r²SCAN predicts that SrPdPtAl5 (space group Imm2) has a bare conduction-electron plasma energy Ep of 4.92 eV, a lowest principal unscreened plasma frequency of 4.41 eV, a lowest plasmon energy of 14.57 eV, a Q_LSP (−ε′/ε″) at 633 nm of 0.22, an αs (opaque sample) of 38 % and a visible transmittance T_vis at a film thickness of 10 nm of 27 %.
r2SCAN shifted to the HSE06 gap predicts that orthorhombic YNbRh2Bi2 (space group Pmn21, orthorhombic) has a RI at 589 nm (along a) of 5.96, a b-axis refractive index at 589 nm of 5.78 and a real part of the refractive index for E ∥ c at 589 nm of 5.89.